First-principles data

tetrataenite (NiFe), +1.5% [100] uniaxial strain by optPBE-vdW → density of electronic states g(E) within roughly 0.2 eV on either side of the Fermi level 0.660 states/eV per atom, spin polarisation near the Fermi level -50.17 %, maximum local spin moment 2.638 μB, strain-induced change in total energy 2.114 meV/atom, stress along the uniaxial loading direction (positive for tension) 4.099 GPa [experiment: unstrained Fe0.5Ni0.5 (alloy, Fm-3m): ordered moment 2.54 μB (single crystal, for Fe, 300 K, disordered, neutron scattering)]
Ca3PN3 (space group P4/mmm, No. 123), at the lattice parameters of Ca3BN3 by r2SCAN meta-GGA → density of electronic states g(E) within roughly 0.2 eV on either side of the Fermi level 0.407 states/eV per atom